Calculations on ordered Si₀.₇₅Sn₀.₂₅ (P4̄m2, tetragonal) (+1.6% biaxial strain in the (001) plane, other dimensions held) with DFT-PBE (remark: without LO-TO splitting) yield a top zone-centre optical mode of 426 cm^-1.